First-principles data

HSE06 predicts that YSiGe (P2/c, #13) (2/2 superlattice) has a calculated energy gap of 0.00 eV.